Computed values

## tungsten molybdenum selenide (WMoSe4) in P-6m2, +3.6% isotropic strain within the (0001) plane
DFT-LDA results
remark: without LO-TO splitting
highest phonon wavenumber at q = 0 (without LO–TO splitting): 344 cm⁻¹

## strontium manganese oxide (Sr4MnO6) in R-3c
PBE+U results
average volume per atom: 14.9 Å³/atom

## SnSi2Ge3 in Imm2
optB88-vdW results
Θ_D (elastic): 359.7 K

## GeSiO4 in P-42_1m
DFT-LDA results
calculated direct band gap: 2.934 eV

## Mn in Im-3m
GGA-PBE results
remark: not the ground state
near-Fermi-level density of states (DOS, window half-width ≈ 0.2 eV): 2.045 states/eV per atom
⟨v_F⟩: 2.579 10⁵ m/s
near-E_F spin polarization: 56.48 %
isotropic shear modulus μ (Hill approximation): 56.88 GPa
VRH Young's modulus: 158.3 GPa
stiffness matrix element C11: 259.2 GPa
expt.: Mn (α, complex cubic, I-43m): Young's modulus 200 GPa; Mn (α, cubic, I-43m): shear modulus 78 GPa

## Zn3GeSSe2Te in Pm
GGA-PBE results
calculated direct band gap: 1.316 eV

## iron platinum boride (FePtB2) in Pmc2_1
WC results
average volume per atom: 9.2 Å³/atom

## intermetallic AuTl3 in Pm-3n
GGA-PBE results
formation energy from the elements: 0.06 eV/atom

## cubic rhenium trioxide in Pm-3m, P = 5 GPa
AM05 results
remark: doubtful
near-Fermi-level density of states (DOS, window half-width ≈ 0.2 eV): 0.213 states/eV per atom

## hafnium titanium nitride (HfTiN2) in P4/mmm
GGA-PBEsol results
lowest optical-branch frequency at the BZ center (negative for an imaginary mode): 207.6 cm⁻¹

## SrTiNi2Zn in Amm2, +2% biaxial strain in the (001) plane, other dimensions held
r2SCAN meta-GGA results
mean distance to the closest neighbouring atom: 2.493 Å
minimum distance from Sr to its nearest neighbors: 3.052 Å
first-shell Sr bond distance (max.): 3.376 Å

## hafnium zirconium titanium oxide (Hf2ZrTiO8) in P-42m, -3% uniaxial strain parallel to [110]
GGA-PBEsol results
calculated electronic band gap: 3.28 eV